First-principles data

Calculations on the (100) surface of Ti-Ta-W-Mo compound TiTa2W2Mo4 [C2/m] (19.2 Å film) with vdW-DF yield a density of electronic states g(E) within roughly 0.2 eV on either side of the Fermi level of 0.696 states/eV per atom.
With r2SCAN+SOC, we obtain for Pb2CdSSe2 [Imm2] a calculated electronic band gap of 0.53 eV.
With BEEF-vdW, we obtain for the copper niobium oxide CuNbO3 [P-1] (remark: doubtful: it includes the strain energy of another functional's geometry) an enthalpy of formation of -1.95 eV per atom.
Calculations on the Pd-Ag compound Pd5Ag2 [C2/c] with EAM (force field) (remark: without LO-TO splitting) yield a top zone-centre optical mode of 201 cm^-1.
Calculations on neutral antisite Sn on the Si sublattice (site 4 of 6) in C7 Ge1 Si6 Sn2 [Cm] (32-atom cell, from the pure elements) with PET-OMAD-S (machine-learned potential) yield a formation energy of 2.04 eV.
Calculations on the (010) surface of Sr2Ag2Ga [C2/c] (12.1 Å film) with r2SCAN+rVV10 yield a density of electronic states g(E) within roughly 0.2 eV on either side of the Fermi level of 0.665 states/eV per atom.
With HSE06, we obtain for a neutral Tl-on-Pd antisite in Tl2PdBr4 [P4/mmm] (28-atom cell, from the pure elements) a formation energy of 0.54 eV.
Calculations on Co substituting for Pd in Th-Pd-Pb compound ThPdPb [F-43m] (1 in 8) with r2SCAN yield an a of 6.810 Å, an average distance from the dopant site to its 8 nearest neighbors of 2.878 Å and a relative change in mean atomic volume of -1.267 %.
Calculations on Zn substituting for Pd in Nb-Pd compound NbPd2 [Immm] (1 in 18) with HSE06 (remark: doubtful: it includes the strain energy of another functional's geometry) yield a substitution energy of 0.33 eV.
With r2SCAN, we obtain for a (100) thin film of Fe-Pd-Ag compound Fe2Pd8Ag (about 13 Å thick (on the ordered crystal's own axes), with Ni for the outermost Fe) a calculated electronic band gap of 0.00 eV.
Calculations on the (100) surface of zirconium sulfide ZrS2 [P2_1/m] (4.8 Å film) with optB88-vdW (remark: doubtful: it includes the strain energy of another functional's geometry) yield a surface energy per unit area of 0.39 J/m2.
Calculations on the (110) surface of Y-Ru-Ni compound Y4RuNi3 [P4/mmm] (4.7 Å film) with PBEsol yield a work function of 3.08 eV.